First-principles data

| Formula | Case | Functional | Remark | Trap energy ET − EV for the +2/0 transition, with respect to the a-In₂O₃ valence band [eV] |
|---|---|---|---|---|
| V_O+NH near the interface of amorphous HfO₂ on amorphous In₂O₃ | at a depth of 0.6 Å in amorphous In₂O₃ from interface 1 | r²SCAN | one site in one model; the glass itself may hold the carrier; includes a wider rearrangement of the stack; the same calculation in HSE06 missed its lab check | 0.83 |